Cs2In2As2O (C2/m) | r²SCAN | formation energy from the elements -0.9 eV per atom
TaPd14Cu (P4/mmm, no. 123), substitutional Fe on the Pd site (FePd) (site 3 of 5), substituted fraction x = 1/28 | r²SCAN | spin polarization near EF -7.91 % | total spin moment ms of the cell 5.069 Bohr magnetons | largest single-site spin moment (m_max) 3.638 Bohr magnetons
lanthanum titanium trioxide (LaTiO3) (R-3c, no. 167), substitutional F on the O site (FO), substituted fraction x = 1/18 | r²SCAN | lattice parameter along the a axis 5.606 Å | unit-cell parameter c 13.68 Å | ⟨dNN⟩ (dopant site, 2-fold coordination) 2.163 Å | atomic volume change ΔΩ/Ω0 1.235 %
CaNi3CuAg (Amm2, no. 38) | GGA-PBEsol | electronic DOS in a window of about ±0.4 eV centered on the Fermi energy 1.025 states/eV per atom | ΔH_mix relative to CaNi3Cu2 (P6/mmm) and CaNi3Ag2 (P6/mmm) 16.43 meV/atom
KYIn2Cl6 (R3) | HSE | lattice parameter along the a axis 7.788 Å | unit-cell parameter c 19.59 Å
Ga3AlP4 (I-42m, no. 121), substitutional Ge on the Ga site (GeGa) (site 2 of 2), substituted fraction x = 1/15 | r²SCAN+D3(BJ)-ATM | substitution energy E_sub 2.0 eV
Nb4AlC2As (P-6m2), neutral Nb vacancy (site 1 of 2), 32-atom cell, from the pure elements | PET-MAD-S 1.6 (machine-learned potential) | energy of formation 3.0 eV
Ca7ZnRu2O12 (R32) | SevenNet-l3i5 (machine-learned potential) | formation energy from the elements -2.3 eV per atom
Sc3Se2S (Immm, no. 71), (100) slab, 7.5-Å-thick slab | N12 | work function φ 3.0 eV
NaBTiO$_{4}$ (I$\bar{4}$), zinc substitutional on boron, substitution level 1/5 | GGA-PBEsol | total spin moment ms of the cell 1 Bohr magnetons | largest single-site spin moment (m_max) 0.050 Bohr magnetons
Ag2HgSnSTe3 (Cm, no. 8) | r²SCAN+rVV10 | calculated largest energy gap near the Fermi level 0.219 eV | calculated energy gap between occupied and unoccupied states 0.219 eV
PbSn2Se2Te (P3m1, no. 156), (11-20) slab, 8.6-Å-thick slab | HSE | calculated min. direct gap 1.517 eV
WSTe, neutral Te vacancy (VTe) in a sheet, 48 atoms/cell | EV93 | calculated largest energy gap near the Fermi level 0.982 eV | calculated energy gap between occupied and unoccupied states 0.982 eV
Co5Si (P4/mmm), (110) surface, 7.3 Å film | GGA-PBEsol | specific surface energy 2.5 J/m^2
MoPt2Ag (P4/mmm, no. 123), (110) slab, 3.9-Å-thick slab | HISS+SOC | calculated VBM–CBM gap 0.0 eV
Sc3In3Ga2N8 (C2/m, no. 12), substitutional C on the N site (CN) (site 5 of 5), substituted fraction x = 1/24 | DD-r²SCANH | calculated energy gap between occupied and unoccupied states 1.235 eV | total spin moment ms of the cell 1 Bohr magnetons | largest single-site spin moment (m_max) 0.568 Bohr magnetons
MgCd2ZnS4 (R3m, no. 160), (11-20) slab, 4.0-Å-thick slab | SevenNet-l3i5+D3(BJ) (machine-learned potential) | specific surface energy 0.5 J/m^2
BaMgO2 (P4/nmm, no. 129) | GGA-PBEsol | lowest optical phonon frequency at Γ (imaginary shown as negative) 80.34 cm-1
Pb4CdS5 (Immm, no. 71) | rev-vdW-DF2 | average electron effective mass 0.20 m_0
Pb6S5Te (P2/m, no. 10) | r²SCAN+rVV10 (remark: doubtful) | average electron effective mass 0.16 m_0
FeIr7 (I4/mmm, no. 139), substitutional Co on the Fe site (CoFe), substituted fraction x = 1/4 | PBEsol+DMFT | long-time d-shell moment in the paramagnet (maximum over sites) 1.405 Bohr magnetons | maximum equal-time d-shell moment 2.274 Bohr magnetons
NbVW (Imma) | optB88-vdW | electronic DOS in a window of about ±0.4 eV centered on the Fermi energy 0.613 states/eV per atom
Hf3ZrCo2 (Pmc21, no. 26), (110) slab, 7.6-Å-thick slab | GGA-PBEsol | electronic DOS in a window of about ±0.2 eV centered on the Fermi energy 0.874 states/eV per atom
MgAg8Sn2 (C2/m), (110) surface, 7.9 Å film | r²SCAN | specific surface energy 1.0 J/m^2